Simulation summary

r2SCAN+rVV10 predicts that the etch step (*O)2SiF2 + HF(g) → (*O)SiF3 + *OH (HF breaking the Si-O back bond; once the site has reacted with 1 HF) on non-crystalline SiO₂ bearing 4.1 fluorine atoms per nm² (at the Si atom initially bonded to two F (1.56, 1.57 Å) and two O (1.60, 1.60 Å), 1.60 Å bond cleaved, 1.45 nm² surface cell) (remark: one patch of a glass that a learned potential made; one site of one small amorphous model; the surface is metastable, as it has a lower form) has a Si-F distance at the transition state (a bond that the reaction forms) of 1.85 Å, a O-H distance at the transition state (a bond that the reaction forms) of 1.20 Å, a scissile F–H bond length in the transition structure of 1.18 Å, a scissile Si–O bond length in the transition structure of 1.74 Å and a lower limit for the imaginary reaction-coordinate frequency of the activated complex of 856 cm-1.
r2SCAN+rVV10 gives the etch step (*Si)(*SiH)2Si• + IF5(g) → (*Si)(*SiH)2SiF + IF4(g) (the dangling bond taking F from IF5) on H/Si(110) at a coverage of one H on every top-layer Si atom (simulation cell of 1.25 nm²) a Si-F distance at the transition state (a bond that the reaction forms) of 2.52 Å, a scissile F–I bond length in the transition structure of 1.93 Å and a lower limit for the imaginary reaction-coordinate frequency of the activated complex of 208 cm-1.